Computed values

Se vacancy in Zr2Se3S (Pmn21) (site 2a at 0 0.75 0.37) was studied in r²SCAN+rVV10 with HSE06 band edges (remark: further charges may be stable), where its E(+2/+1) - E_VBM equals 0.99 eV and its E_CBM - E(+2/+1) equals 0.18 eV.

Within r²SCAN+rVV10 with HSE06 band edges, the point defect P_Si in CsSmSiS4 (P212121) is found to have a spectral width of the emission at room temperature (h⁺ capture, initial q = -1) of 0.55 eV.

The point defect F_Te in MgInAlTe4 (I-4) was studied in r²SCAN+rVV10 with HSE06 band edges (remark: further charges may be stable), where its E(+1/−1) - E_VBM equals 1.05 eV and its E_CBM - E(+1/−1) equals 1.13 eV.

Ge on Sb's site in Ti2FePtSb2 (I-42d) (in the growth that favours it most) was studied in r²SCAN with HSE06 band edges, where its formation energy in the 0 charge state with the Fermi level at the valence band maximum equals 0.89 eV and its formation energy in the -1 charge state with the Fermi level at the valence band maximum equals 1.04 eV.

the PrPdZn(10-10) surface (P-62m) (Pr-terminated, with Pd beneath) was studied in r2SCAN, where its surface energy per unit area equals 1.26 J/m².

the BiNiTeO6(10-12) surface (P-31c) (terminated by 2 O, with 2 O and NiTe beneath) was studied in r2SCAN, where its calculated E_g(surface) equals 0.38 eV.

Within r2SCAN, the LiInNb3Cl9(001) surface (P-1) (In-terminated, with Cl beneath, from the bulk band edges) is found to have an ionization potential (IP) of 5.08 eV.

The (112) surface of Sr2Au3InGe4 (P-4m2) (ending in Au over Ge) was studied in r2SCAN, where its Δz of surface Au (positive away from the slab center) equals -0.42 Å.

CrMoTe4 (P1) was studied in r²SCAN+rVV10, where its ΔE_f equals -0.24 eV atom⁻¹.

Within r2SCAN, a random alloy of La1.8Bi0.2Sn2O7 (Fd-3m) (remark: The cell didn't keep the structure that is given, since the atoms of one kind of site moved 0.08 Å together, so its values are those of a distorted form) is found to have a ΔE_f of -2.69 eV atom⁻¹.

La4Zr3O12 (P1) was studied in r2SCAN, where its ΔE_f equals -3.72 eV atom⁻¹.

O vacancy in In6TeO12 (R-3) (site 18f at 0.02 0.22 0.4, in the growth that favours it most) was studied in r²SCAN with HSE06 band edges (remark: further charges may be stable), where its formation energy with the Fermi level at midgap equals -0.33 eV.

Within r²SCAN+rVV10 with HSE06 band edges, the point defect V_S in Rb2Hg3S4 (Ibam) (at the allowed chemical potentials that minimize its formation energy) is found to have a formation energy in the +2 charge state with the Fermi level at the valence band maximum of -1.38 eV, a formation energy in the +1 charge state with the Fermi level at the valence band maximum of -0.07 eV and a formation energy in the 0 charge state with the Fermi level at the valence band maximum of 0.55 eV.

Within r²SCAN with HSE06 band edges, a Tb-for-Ag substitution in AgZn₂GaO₄ (I4̄2m, no. 121) (remark: further charges may be stable; 4f levels left out) is found to have an E(+2/+1) - E_VBM of 1.53 eV, an E_CBM - E(+2/+1) of 0.11 eV, an E(+1/0) - E_VBM of 1.62 eV and a donor ionization energy (+1/0) of 0.03 eV.

Within r2SCAN, the (0001) surface of GaAlO3 (R32) (ending in Al over 3 O, from the bulk band edges) is found to have an electron affinity (EA) of 1.69 eV.

Within r²SCAN+rVV10 with HSE06 band edges, Sn on In's site in CdIn4P4Se (R3m) (site 3a at 0 0 0.8) is found to have a donor ionization energy (+1/0) of 0.01 eV.

Cd2SnGeP4 (I-4) was studied in r2SCAN, where its nearest-neighbour Ge–P distance equals 2.34 Å, its nearest-neighbour Sn–P distance equals 2.52 Å and its nearest-neighbour Cd–P distance equals 2.56 Å.

Within r2SCAN, the (301) surface of MnPt8 (I4/mmm) (ending in MnPt8 over MnPt8) is found to have an electron work function of 5.48 eV.

Within HSE06, N on O's site in celestine (SrSO4) (Pnma) (site 8d at 0.08 0.02 0.81) (remark: further charges may be stable) is found to have an E(+2/0) - E_VBM of 1.56 eV, an E_CBM - E(+2/0) of 6.54 eV, an acceptor ionization energy (0/−1) of 2.70 eV and an E_CBM - E(0/−1) of 5.40 eV.

Within HSE06, the point defect V_Cu in Cu2ZnSnSe4 (I-42m) is found to have an acceptor ionization energy (0/−1) of 0.05 eV and an E_CBM - E(0/−1) of 0.56 eV.

Within HSE06, the point defect C_O in β-Sr2SiO4 (crystallographic site 4e, x/a = 0.35, y/b = 0.23, z/c = 0.82) (remark: further charges may be stable) is found to have a spectral width of the emission at room temperature (h⁺ capture, initial q = -1) of 0.69 eV.

A random solid solution of AlxGa1−xP (x = 0.369) (F-43m) was studied in HSE06, where its band gap from the valence band maximum to the conduction band edge near k = (0.85, 0, 0) equals 2.33 eV.

Within r²SCAN+rVV10, the BaZnS2(101) surface (Pnma) (Zn-terminated, with Ba beneath) is found to have a surface energy per unit area of 0.62 J/m².

The point defect F_N in hexagonal GaN was studied in HSE06 (remark: shallow levels aren't counted), where its highest stable charge state equals 2 e and its lowest stable net charge equals 0 e.